When H2* + Cl* → HCl* + H* on Ir(111) predosed to 7.8 Cl per nm² (1.03 nm² of surface per periodic cell) is calculated with harmonic transition-state theory on RPBE//rev-vdW-DF2 (remark: the layer rearranges into a higher form than its reference, and a lower one may exist; the search may have missed a lower arrangement of the layer), the log10 of the forward rate coefficient in s⁻¹ per surface site at 200 °C, for unit coverages of the reactants is 9.4, the log10 of the forward rate coefficient in s⁻¹ per surface site at 300 °C, for unit coverages of the reactants is 10.0, the log10 of the forward rate coefficient in s⁻¹ per surface site at 400 °C, for unit coverages of the reactants is 10.4 and the log10(k_rev/s⁻¹) at 300 °C, per site at unit coverages is 2.5.
We ran detailed balance with unit sticking on RPBE//rev-vdW-DF2 on RhCp(CO)2 adsorbed on Rh(100) (remark: the same calculation in rev-vdW-DF2 missed its lab check on binding energies; an adsorbate's ring lies on the surface, and has nearly left its metal) and found that its log10 of the thermal desorption rate constant k_des in s⁻¹ at 200 °C is 0.6, its log10 of the thermal desorption rate constant k_des in s⁻¹ at 300 °C is 3.8 and its log10 of the thermal desorption rate constant k_des in s⁻¹ at 400 °C is 6.0.
We ran RPBE//rev-vdW-DF2 on the reaction MoH2Cp2* → MoHCp2* + H* on Mo(321) precovered with 1.8 (Cp) per nm² (1.67 nm² cell) (remark: any barrier to entering the layer is left out) and found that its ETS − E(gas-phase reactant) is -0.26 eV.
We ran r2SCAN on a Mg dopant on a Ga site next to a F interstitial defect in gallium mononitride (charge 0, Cs symmetry, atom: the defect's F, with 1 N and 1 Mg as neighbours) and found that its bond angle θ(N-F-Mg) is 148 deg.
When the surface reaction SiF2CH3(a) → CH3(a) + SiF2(a) on ZrSi2(021) terminated by Si (cell with c < a < b) is calculated with optB88-vdW//rev-vdW-DF2 (remark: not checked against measurements), the surface reaction energy ΔE, each adsorbate in its own cell is -0.09 eV.
We ran HSE06 on Ge on Al's site next to a vacancy of Al in wurtzite AlN in P63mc (charge 0, spin 1, about C1 symmetry, nucleus: Al with 4 N at 1.87 to 1.89 Å, 1.87 Å from the atom with the most spin, the lower in isotropic coupling's size of 2 such) (remark: the isotropic part lacks core polarization) and found that its ²⁷Al principal hyperfine constant Aii (smallest in magnitude) is -12.4 MHz, its intermediate-magnitude principal value of the ²⁷Al hyperfine tensor is -14.1 MHz and its aluminum-27 A-tensor principal value with the largest magnitude is -14.5 MHz.
When a Sc dopant on a Hf site next to a missing O atom in monoclinic hafnium(IV) oxide (charge 0, spin 1/2, on the O site with 3 Hf at a mean 2.08 Å, about C1 symmetry, nucleus: Sc with 6 O at 2.05 to 2.23 Å, part of the defect, 4.1 Å from the atom with the most spin) is calculated with HSE06 (remark: transition-metal guests' couplings missed their lab check), the a_iso(⁴⁵Sc) is 51.2 MHz and the anisotropic hyperfine constant b of ⁴⁵Sc (A∥ = a + 2b) is 8.81 MHz.
We ran DD-r²SCAN on a P dopant on a Si site next to a Si-on-Hf antisite defect in hafnon (hafnium(IV) silicate) (most stable configuration of each charge state) (remark: not checked against measurements) and found that its trace of the relaxation volume tensor for q = +1, EF at the VBM is -12.1 Å³, its relaxation volume ΔV_rel of the +1 charge state, Fermi energy at the conduction band edge is -8.2 Å³, its ∂E^f/∂ε_biax, (001) plane, tensile ε > 0, q = +1, EF = VBM is 407 meV/%, its strain derivative of the defect formation energy for uniaxial stress along [100] (tensile strain positive), charge state +1, EF at the VBM, minimum over defect orientations is 154 meV/% and its upper limit over orientations of the formation energy vs. tensile strain slope, uniaxial stress along [100], charge +1, Fermi energy at the valence band edge is 232 meV/%.
When a Ti atom (bonded to 5 N at 2.03 to 2.16 Å and 1 O at 2.19 Å; bonded to the added O; 2.1 Å into the electrode from the electrode's outer plane) at O on N's site (4.3 Å into the electrode from the electrode's outer plane) in a stack of TiN(001)–amorphous ZrO2–TiN(001) junction with O added at an areal density of 5.2 nm⁻² is calculated with r²SCAN ΔSCF (remark: atoms' shifts narrowly missed their lab check; one small model of the interface), the Ti 2p binding energy shift with respect to the same atom without the defect is 0.12 eV.
We ran LC-ωPBE-D3(BJ)/SMD//B3LYP-D4 on Si–O bond cleavage in water of the SiON model cluster Si(NH2)(OH)2–OSiH3 by HF2⁻ accompanied by NH4⁺ (with 3 extra water molecules treated explicitly, 1 mol L⁻¹ preassembled etchant, via an associative pathway) (remark: this method missed its lab check) and found that its Gibbs free energy of the reactant complex relative to the separated reactants at 25 °C is 5.5 kJ mol⁻¹, its Gibbs energy of activation Δ‡G for TS1 measured from the isolated reactants (formation of the Si-F bond, 25 °C) is 17.9 kJ mol⁻¹, its relative Gibbs energy of intermediate 1 (adduct, 25 °C, separated reactants = 0) is -31.0 kJ mol⁻¹, its Gibbs energy of the Si–F bond-forming transition state (TS2) at 25 °C measured from the reactants at infinite separation is 19.7 kJ mol⁻¹, its G_rel of intermediate 2 (adduct, 25 °C, reference: reactants at infinite separation) is -22.1 kJ mol⁻¹ and its ΔG(TS3, Si–O cleavage) vs. separated reactants at 25 °C is 31.5 kJ mol⁻¹.
We ran r²SCAN+rVV10 with HSE06 band edges on a Pt interstitial defect in triclinic Ge4Se3S in P-1 (alloy with an ordered atomic arrangement) (remark: a lower state may be missing; such peaks were too low in GaN) and found that its emission peak energy for radiative electron capture in charge state +2 is 0.61 eV.
We ran r2SCAN on Ir impurity in tetragonal elemental tantalum in P42/mnm (remark: this method missed its lab check) and found that its Q_int (equilibrium, from the most stable site) is 4.54 eV.
When the gas-phase dissociative electron attachment e⁻ + Ti(OMe)4(NHMe2) → Ti(OMe)3(NHMe2) + OCH3⁻ is calculated with B2GP-PLYP-D3(BJ)//ωB97X-D3(BJ) (remark: not checked against measurements), the thermodynamic energy threshold E_thr at 0 K is 2.53 eV.
We ran r²SCAN on HSE06 geometries on a La dopant on a Zr site next to an Y dopant on a Zr site in baddeleyite (zirconium(IV) oxide) (charge -1, spin 1/2, about C1 symmetry, nucleus: O with 1 O at 2.14 Å, 3 Zr at 2.21 to 2.25 Å and 1 Y at 2.48 Å, 2.14 Å from the atom with the most spin) (remark: this charge is never the stable one; in a test radical the isotropic part was over 25% off the all-electron value) and found that its ¹⁷O hyperfine coupling (Axx + Ayy + Azz)/3 is -83.5 MHz and its anisotropic ¹⁷O hyperfine coupling constant b (A∥ = a + 2b) is -62.4 MHz.
We ran HSE06 on r²SCAN geometries on a Ga atom (bonded to 4 O; 3.38 Å from the defect) at an O vacancy holding two H (charge 0; as two H on metals; the missing O was bonded to 3 Ga; nearest metals Ga at 1.6 Å, Ga at 2.1 Å, Ga at 2.4 Å, In at 3.3 Å and Ga at 3.4 Å) in a-In-Ga-O (cation ratio In:Ga = 1:1) (remark: such values missed their lab check; a learned potential made the glass; includes a lasting rearrangement of the glass) and found that its NQCC C_Q for Ga-71 is 13.4 MHz.
We ran PBE0-D3(BJ) on r²SCAN+rVV10 geometries on the reaction Si-C + H2S → Si-SH + H-C of one molecule with one Si-C bond in a-SiOC (9 at.% C, H-free, Si42C10O64 supercell) (average of 3 typical bonds) (remark: the same calculation in r2SCAN+rVV10 missed its lab check on reaction energies; the glass is a bond-switching model; many such bonds gave no path) and found that its ΔEr with respect to the isolated gas molecule and the empty glass host (exothermic if < 0) is 1.03 eV.
When a Si dangling bond (backed by two Si and one Ge) with added H near the interface of nitrided SiO2 on Si0.75Ge0.25(110) strained to Si (depth in Si0.75Ge0.25 = 0.7 Å, relative to interface 1) is calculated with HISS (remark: one site in one model; a lower structure may be missing; the same calculation in HSE06 missed its lab check), the dissociation energy for release of a free H atom, defect charge q = 0 in both initial and final states is 3.49 eV, the energy gain upon attaching an isolated hydrogen atom with the electron chemical potential at the VBM of Si0.75Ge0.25 is 3.49 eV, the binding energy with respect to free atomic hydrogen for a mid-gap Fermi level in Si0.75Ge0.25 (positive means favourable) is 3.49 eV and the hydrogen binding energy referenced to the isolated atom in the n-type limit (Fermi energy at the CBM of Si0.75Ge0.25, positive if favorable) is 3.35 eV.
We ran r²SCAN molecular dynamics on the recoil ejection of F from the surface of bare p(2×2) buckled-dimer (100) surface of germanium modified by adding 15.6 fluorine atoms per square nanometer (PKA: outermost F with 1 F–Ge bond to the surface, E_PKA = 6.694 eV, direction: outward normal, cell: 1.28 nm², temperature: 0 K, one trajectory) and found that its instantaneous restoring force experienced by F at time 6.74 fs is 3.48 eV/Å, its instantaneous restoring force experienced by F at time 14.52 fs is 3.15 eV/Å, its instantaneous restoring force experienced by F at time 23.94 fs is 2.00 eV/Å, its instantaneous restoring force experienced by F at time 35.11 fs is 1.06 eV/Å, its instantaneous restoring force experienced by F at time 47.77 fs is 0.58 eV/Å and its instantaneous restoring force experienced by F at time 63.93 fs is 0.35 eV/Å.
We ran r²SCAN on HSE06 geometries on Mo on In's site next to interstitial O in bixbyite In2O3 in Ia-3 (charge 0, spin 1/2, on the In site with 6 O at a mean 2.19 Å, about C1 symmetry, nucleus: O with 1 Mo at 1.80 Å and 2 In at 2.21 to 2.30 Å, part of the defect, 1.8 Å from the atom with the most spin) (remark: in a test radical the isotropic part was over 25% off the all-electron value) and found that its ¹⁷O hyperfine coupling (Axx + Ayy + Azz)/3 is 4.12 MHz and its anisotropic ¹⁷O hyperfine coupling constant b (A∥ = a + 2b) is 4.83 MHz.
We ran harmonic transition-state theory on RPBE//rev-vdW-DF2 on the reaction Ru(C6H6)(chd)* → Ru(chd)* + C6H6* on Ru(10-15) precovered with 5.9 O per nm² (1.69 nm² cell, chd: 1,3-cyclohexadiene) (remark: the layer rearranges into a higher form than its reference, and a lower one may exist; an adsorbate's ring lies on the surface, and has nearly left its metal; the search may have missed a lower arrangement of the layer; may be too fast, as any rise to the separated fragments isn't counted) and found that its decadic logarithm of the forward rate coefficient in s⁻¹ at 200 °C is 11.7, its decadic logarithm of the forward rate coefficient in s⁻¹ at 300 °C is 11.9 and its decadic logarithm of the forward rate coefficient in s⁻¹ at 400 °C is 12.1.
We ran B3LYP-D4/C-PCM on the second intermediate in the aqueous cleavage of the Si-N bond of Si(OH)3-NHSi(OH)3 (a cluster model of silicon nitride) by F⁻ with NH4⁺ (3 further explicit waters, etchant at 1 mol/L, its parts already together, associative path; at this point: adduct) and found that its length of the Si–N bond to the leaving group is 1.998 Å, its d(Si–F) of the new bond is 1.703 Å and its entering group–reaction centre–leaving group bond angle is 177 deg.
We ran rev-vdW-DF2 on an ordered monolayer of the carboxylic acid C7HF5O2 (R-COOH → RCOO* + ½ H2, R = pentafluorophenyl) on (110) face of bare tungsten (molecules packed at 2.83 per nm², 1 to a cell) (remark: this kind of calculation missed its lab check; such changes were mostly too negative; a carboxylate has bent over, and binds through its carbon too) and found that its change in work function after coating (Δφ) is 0.09 eV.
We ran LAK on r²SCAN geometries on a Zn atom (bonded to 4 O; 3.94 Å from the defect) at an O vacancy (charge +2; the missing O was bonded to 2 Ga and 1 Zn; nearest metals Zn at 1.9 Å, Ga at 2.5 Å, Ga at 2.8 Å, Ga at 2.8 Å and Ga at 3.2 Å) in a-Ga-Zn-O (cation ratio Ga:Zn = 2:1) (remark: such values missed their lab check; a learned potential made the glass) and found that its electric quadrupole interaction constant C_Q(⁶⁷Zn) is 51.4 MHz.
When the gas-phase abstraction W((CH3)3CN)2(N(CH3)2)2 + H → W(CH3C(CH2)(CH3)N)((CH3)3CN)(N(CH3)2)2 + H2 is calculated with r²SCAN-D4//ωB97X-D3(BJ) (remark: the same calculation in ωB97M-V missed its lab check on transition metals' reaction enthalpies), the enthalpy of reaction at 298 K is -20.9 kJ mol⁻¹.
We ran harmonic transition-state theory on r²SCAN+rVV10//rev-vdW-DF2 on the reaction Ni(EtCp)2* → Ni(EtCp)* + (EtCp)* on Al/Ni-terminated NiAl(110) precovered with 11.0 H per nm² (1.64 nm² of surface per periodic cell) (remark: the same calculation in rev-vdW-DF2 missed its lab check on clean surfaces' barriers; any barrier to entering the layer is left out; may be too fast, as any rise to the separated fragments isn't counted) and found that its log₁₀ of the reaction probability per gas-surface collision at 300 °C, without blocking by the layer is -6.9.
When Si2H6 adsorbed on Si-terminated MnP-type RhSi(011) (axes b < a < c) precovered with 4.4 PF3 per nm² (1.58 nm² cell) is calculated with RPBE//rev-vdW-DF2 (remark: the same calculation in rev-vdW-DF2 missed its lab check on clean surfaces; an adsorbed state may be short-lived; it binds differently on the clean surface), the change in E_ads with respect to the pristine surface (positive = less strongly bound) is 0.10 eV.
When the reaction OH* + NH3 → NH2* + H2O (surface group's replacement) on α-cristobalite SiO2(101) surface with 4.9 single silanol groups/nm² (calculated in a cell of 1.63 square nanometers) is calculated with HSE06-D3(BJ)//r²SCAN+rVV10, the calculated electronic gap of the thin slab model with its surface states prior to the reaction step is 7.75 eV, the energy of the slab's highest occupied state with respect to vacuum prior to reaction is -9.19 eV, the energy of the slab's lowest unoccupied state relative to the vacuum level before reaction is -1.44 eV, the calculated gap between the highest occupied and lowest unoccupied levels of the thin slab at the transition state (surface states included) is 6.42 eV, the calculated final-state band gap Eg of the thin slab (with surface states, without any gas-phase product) is 6.89 eV and the slab HOMO energy vs. vacuum after reaction (any gas-phase product removed) is -8.19 eV.
When an O atom (bonded to 1 Ga and 3 Zn; 2.73 Å from the defect) at an O vacancy holding one H (charge +1; as H on metal; the missing O was bonded to 1 Ga and 3 Zn; nearest metals Ga at 1.9 Å, Zn at 2.0 Å, Zn at 2.5 Å, Zn at 2.6 Å and Zn at 3.5 Å) in a-Ga-Zn-O (cation ratio Ga:Zn = 1:2) is calculated with r2SCAN (remark: not checked against measurements; a learned potential made the glass; without the cell's charged background, about 0.2 eV higher per unit of positive charge; with the core hole its sign may differ), the initial-state chemical shift of the O 1s binding energy from its mean in the defect-free film is 0.12 eV and the O 1s BE shift (initial state only, same atom, defective minus pristine) is -0.07 eV.
When an O atom (bonded to 2 Ga and 2 Zn; to 1 Ga and 2 Zn without the defect; 3.82 Å from the defect) at an O vacancy (charge +2; the missing O was bonded to 1 Ga and 2 Zn; nearest metals Zn at 2.4 Å, Zn at 2.5 Å, Ga at 3.0 Å, Zn at 3.1 Å and Ga at 3.3 Å) in non-crystalline In–Ga–Zn oxide with [In]:[Ga]:[Zn] = 1:1:2 is calculated with LAK on r²SCAN geometries (remark: such values missed their lab check; a learned potential made the glass), the electric quadrupole coupling constant C_Q of the O-17 nucleus is 2.07 MHz.
We ran r²SCAN+rVV10 on a ferroelectric Pca2_1 Hf0.5Zr0.5O2(001) film sandwiched between Ti-terminated TiN(111) electrodes under short-circuit conditions (8 cation planes thick, ordered alloy, rock-salt TiN strained to fit the film, abrupt single-domain model, polarization counted from cubic fluorite, with V in place of all the outermost cations and 1/2 O added for each outermost cation at its top interface, polarized toward the top interface, at the interface that the polarization points toward) (remark: not checked against measurements; the film reconstructed here) and found that its number of contacts from film O to electrode Ti, normalized by interface area is 34.1 per nm², its minimum distance between O in the film and Ti in the electrode is 2.01 Å, its avg. contact length, film O to electrode Ti is 2.11 Å, its number of contacts from film V to electrode Ti, normalized by interface area is 21.5 per nm², its minimum distance between V in the film and Ti in the electrode is 2.63 Å and its avg. contact length, film V to electrode Ti is 3.01 Å.
We ran HSE06 ΔSCF on a Zr atom (bonded to 1 H at 1.94 Å and 6 O at 2.13 to 2.67 Å; bonded to the added H; 5.5 Å into the amorphous Hf0.5Zr0.5O2 from the interface) at interstitial H (charge -2; spin moment 1 μB; 4.5 Å into the amorphous Hf0.5Zr0.5O2 from the interface) in a stack of amorphous SiO2 capped with amorphous Hf0.5Zr0.5O2 (remark: atoms' shifts narrowly missed their lab check; one small model of the interface; the mean of any spin-split line; includes a wider rearrangement of the stack) and found that its Zr 3d binding energy shift with respect to the same atom without the defect is -1.94 eV.
When the Sn-on-Si substitutional center near the interface of SiO2 with the polar basal planes of 4H-SiC (1.2 Å into the amorphous SiO2 from interface 2, the C face, (000-1), of 4H-SiC against SiO2, at a site bonded to 1 C + 3 O) is calculated with TASK (remark: one site in one model; includes a wider rearrangement of the stack; its depth differs with its charge; the same calculation in HSE06 missed its lab check), the (0/-1) charge transition level above the VBM of 4H-SiC is 1.86 eV and the (-1/-2) charge transition level above the VBM of 4H-SiC is 2.43 eV.